CaHgAs (space group C2/m) / GGA-PBEsol / bulk modulus: 52 GPa
scandium platinum boride (Sc2Pt6B) (space group Fm-3m, no. 225) / SevenNet-0 (machine-learned potential) / bulk modulus: 228 GPa
PPd2Te3 (space group P-3m1, no. 164), with the lattice vectors of Pd2AsTe3 / r²SCAN / bulk modulus: 46 GPa
TaPd2Au intermetallic (space group I4/mmm, no. 139), with the lattice vectors of TaPd2Cu / GGA-PBEsol / bulk modulus: 343 GPa